## clean TiN(100) vs. a-SiO2 with 4.1 OH/nm², initial uptake of bis(ethylbenzene)molybdenum after the inhibitor butanethiol (100 Pa; a full layer wherever it stays), p_precursor = 10 Pa
transition-state theory on optB88-vdW//r2SCAN+rVV10 (no better than guessing on published processes) results
remark: r2SCAN+rVV10 missed its lab check on sticking probabilities; first steps on ideal surfaces, not a film's selectivity; one patch of a glass that a learned potential made; the limits are for a further step that takes 1 s or no time; the slab has a lower form; this approach missed its lab check on selectivity; uptake on SiO2 is rough; uptake on TiN(100) is rough
lower end of the estimated range of log10 of the TiN(100) versus SiO2 uptake-rate ratio at 150 °C: -49.9
lower end of the estimated range of log10 of the TiN(100) versus SiO2 uptake-rate ratio at 250 °C: -39.4
lower end of the estimated range of log10 of the TiN(100) versus SiO2 uptake-rate ratio at 350 °C: -33.1
upper limit of log10 of the uptake rate on TiN(100) over that on SiO2 at 150 °C: -46.7
upper limit of log10 of the uptake rate on TiN(100) over that on SiO2 at 250 °C: -35.1
upper limit of log10 of the uptake rate on TiN(100) over that on SiO2 at 350 °C: -27.2